DD-r2SCAN gives interstitial H in rhombohedral LaAlO3 in R-3c (net spin 1 μB at charge 0 and 0 μB at charge -1) (remark: one charge is never the lowest (negative U); such values missed their lab check) a vertical luminescence energy for conduction-band electron capture, initial defect charge 0 of 0.39 eV, a vertical optical transition energy for electron ionization at q = -1 of 3.93 eV, a vertical luminescence energy for valence-band hole capture, initial defect charge -1 of 2.31 eV and a vertical photoionisation energy for hole release from charge state 0 of 5.85 eV.

r²SCAN gives an Al_Hf center in HfO2 (hafnium oxide) in Pca21 (net spin 2 μB at charge +1 and 1 μB at charge 0) (remark: the same atoms are lower as another defect; one charge would lose its carrier to a band; such energies were too low in their lab check) a vertical luminescence energy for conduction-band electron capture, initial defect charge +1 of 4.12 eV and a vertical photoionisation energy for hole release from charge state +1 of 0.82 eV.

DD-r2SCAN predicts that Fe on Ga's site next to a vacancy of N in wurtzite GaN in P63mc (net spin 5 μB at charge +1 and 4 μB at charge 0) (remark: such values missed their lab check) has a vertical luminescence energy for conduction-band electron capture, initial defect charge +1 of 1.30 eV, a vertical optical transition energy for electron ionization at q = 0 of 2.39 eV, a vertical luminescence energy for valence-band hole capture, initial defect charge 0 of 1.30 eV and a vertical photoionisation energy for hole release from charge state +1 of 2.39 eV.

DD-r2SCAN predicts that Ni on Ge's site in rutile GeO2 in P42/mnm (net spin 1 μB at charge -1 and 2 μB at charge -2) (remark: a lower electronic state was found; such values missed their lab check) has a vertical luminescence energy for conduction-band electron capture, initial defect charge -1 of 1.43 eV, a vertical optical transition energy for electron ionization at q = -2 of 3.64 eV, a vertical luminescence energy for valence-band hole capture, initial defect charge -2 of 1.36 eV and a vertical photoionisation energy for hole release from charge state -1 of 3.57 eV.

HISS gives Ge on P's site in zinc-blende InP in F-43m (net spin 1 μB at charge 0 and 0 μB at charge -1) (remark: such values missed their lab check) a vertical luminescence energy for conduction-band electron capture, initial defect charge 0 of 1.03 eV and a vertical photoionisation energy for hole release from charge state 0 of 0.70 eV.

DD-r2SCAN predicts that Vac_Al-C_N in AlN (aluminum nitride) (net spin 0 μB at charge 0 and 1 μB at charge -1, in a metastable form at charge -1) (remark: it has rearranged away from the named sites; one charge is never the lowest (negative U); the same atoms are lower as another defect; such values missed their lab check) has a vertical luminescence energy for conduction-band electron capture, initial defect charge 0 of 1.18 eV, a vertical optical transition energy for electron ionization at q = -1 of 3.18 eV, a vertical luminescence energy for valence-band hole capture, initial defect charge -1 of 3.46 eV and a vertical photoionisation energy for hole release from charge state 0 of 5.46 eV.

r²SCAN predicts that a Tc_Al center in alpha-Al2O3 (net spin 2 μB at charge 0 and 1 μB at charge -1) (remark: such energies were too low in their lab check) has a vertical luminescence energy for conduction-band electron capture, initial defect charge 0 of 1.32 eV, a vertical optical transition energy for electron ionization at q = -1 of 3.41 eV, a vertical luminescence energy for valence-band hole capture, initial defect charge -1 of 3.74 eV and a vertical photoionisation energy for hole release from charge state 0 of 5.83 eV.

DD-r2SCAN predicts that C_i-Pt_Si in Si (net spin 1 μB at charge +1 and 0 μB at charge 0, in a metastable form at charge 0) (remark: the same atoms are lower as another defect; a lower electronic state was found; such values missed their lab check) has a vertical luminescence energy for conduction-band electron capture, initial defect charge +1 of 0.65 eV, a vertical optical transition energy for electron ionization at q = 0 of 0.82 eV, a vertical luminescence energy for valence-band hole capture, initial defect charge 0 of 0.33 eV and a vertical photoionisation energy for hole release from charge state +1 of 0.49 eV.